Computed values

When a single Ir adatom on fcc Co(111) is calculated with RPBE, the shortest interatomic distance to Co at the top of the lowest hopping barrier is 2.32 Å, the height h at the TS of the most favorable hop, above the top atom of the clean surface is 1.82 Å, the q_Bader(TS), lowest-barrier hop is -0.46 e and the absolute Hirshfeld spin moment of the adatom at the saddle point of the easiest hop is 1.47 μ_B.